First-principles data

With r²SCAN, we obtain for ScNi4Au (F-43m) a single-crystal elastic constant C11 of 280 GPa, a single-crystal elastic constant C12 of 128 GPa and a single-crystal elastic constant C44 of 92.5 GPa.
Calculations on DyPd2Ge (Pnma) with r²SCAN yield a single-crystal elastic constant C11 of 176 GPa, a single-crystal elastic constant C12 of 105 GPa, a single-crystal elastic constant C13 of 104 GPa, a single-crystal elastic constant C22 of 218 GPa, a single-crystal elastic constant C23 of 92.8 GPa and a single-crystal elastic constant C33 of 172 GPa.
Calculations on C4H8Br2CuN2O4 (C2/c) with r2SCAN+rVV10 yield a single-crystal elastic constant C44 of 14.2 GPa, a single-crystal elastic constant C55 of 12.9 GPa, a single-crystal elastic constant C66 of 12.9 GPa, a single-crystal elastic constant C15 of 7.0 GPa, a single-crystal elastic constant C25 of -2.8 GPa and a single-crystal elastic constant C35 of 1.6 GPa.
Calculations on AuCu3-type MgPd3 with r²SCAN yield a single-crystal elastic constant C11 of 169 GPa, a single-crystal elastic constant C12 of 131 GPa and a single-crystal elastic constant C44 of 66.4 GPa.
Calculations on VFe9Al2 (P4/mmm) with r²SCAN (remark: elastically unstable) yield a single-crystal elastic constant C11 of 149 GPa, a single-crystal elastic constant C12 of 203 GPa, a single-crystal elastic constant C13 of 142 GPa, a single-crystal elastic constant C33 of 193 GPa, a single-crystal elastic constant C44 of 58.0 GPa and a single-crystal elastic constant C66 of 151 GPa.
With r²SCAN, we obtain for Ta5Mo4 (I4/mmm) a single-crystal elastic constant C11 of 371 GPa, a single-crystal elastic constant C12 of 176 GPa, a single-crystal elastic constant C13 of 149 GPa, a single-crystal elastic constant C33 of 404 GPa, a single-crystal elastic constant C44 of 68.5 GPa and a single-crystal elastic constant C66 of 67.3 GPa.
Calculations on C8H4K2O4 (P21/c) with r2SCAN+rVV10 yield a single-crystal elastic constant C44 of 9.4 GPa, a single-crystal elastic constant C55 of 16.2 GPa, a single-crystal elastic constant C66 of 5.7 GPa, a single-crystal elastic constant C15 of 2.0 GPa, a single-crystal elastic constant C25 of -2.6 GPa and a single-crystal elastic constant C35 of -8.3 GPa.
Calculations on Sc4InC2Sb (P-6m2) with r²SCAN yield a single-crystal elastic constant C11 of 193 GPa, a single-crystal elastic constant C12 of 63.0 GPa, a single-crystal elastic constant C13 of 43.9 GPa, a single-crystal elastic constant C33 of 193 GPa and a single-crystal elastic constant C44 of 55.0 GPa.
Calculations on Ba7Au4O (C2/m) with r²SCAN yield a single-crystal elastic constant C46 of -5.2 GPa.
With r²SCAN, we obtain for MgTa2N3 (P63/mcm) a single-crystal elastic constant C11 of 600 GPa, a single-crystal elastic constant C12 of 158 GPa, a single-crystal elastic constant C13 of 136 GPa, a single-crystal elastic constant C33 of 598 GPa and a single-crystal elastic constant C44 of 212 GPa.
Calculations on Co(NO3)2·2H2O (P21/c) with r2SCAN+U+rVV10 yield a single-crystal elastic constant C46 of -8.0 GPa.
Calculations on Ca2InN (Cmcm) with r²SCAN yield a single-crystal elastic constant C11 of 110 GPa, a single-crystal elastic constant C12 of 19.1 GPa, a single-crystal elastic constant C13 of 22.5 GPa, a single-crystal elastic constant C22 of 71.5 GPa, a single-crystal elastic constant C23 of 32.5 GPa and a single-crystal elastic constant C33 of 110 GPa.
Calculations on C12H18Mn3N4O18 (P-1) with r2SCAN+U+rVV10 yield a single-crystal elastic constant C11 of 39.5 GPa, a single-crystal elastic constant C12 of 26.4 GPa, a single-crystal elastic constant C13 of 30.7 GPa, a single-crystal elastic constant C22 of 62.4 GPa, a single-crystal elastic constant C23 of 30.6 GPa and a single-crystal elastic constant C33 of 97.2 GPa.
With r2SCAN+U, we obtain for Ca2TiVO6 (P21/c) a single-crystal elastic constant C44 of 118 GPa, a single-crystal elastic constant C55 of 104 GPa, a single-crystal elastic constant C66 of 117 GPa, a single-crystal elastic constant C15 of 7.6 GPa, a single-crystal elastic constant C25 of -0.4 GPa and a single-crystal elastic constant C35 of 0.9 GPa.
With r²SCAN, we obtain for ErBi2O4I (P4/mmm) a single-crystal elastic constant C11 of 172 GPa, a single-crystal elastic constant C12 of 85.6 GPa, a single-crystal elastic constant C13 of 34.0 GPa, a single-crystal elastic constant C33 of 86.6 GPa, a single-crystal elastic constant C44 of 28.9 GPa and a single-crystal elastic constant C66 of 85.2 GPa.
With r²SCAN, we obtain for CaSc2HfO6 (R3) a single-crystal elastic constant C15 of 8.5 GPa.